Compound & Symmetry & Theory & Mean distance from Pd to its 11 nearest neighbours [Å] \\
\hline
CaCu2Pd2Zn2 & Imm2, no. 44 & r2SCAN meta-GGA & 2.772 \\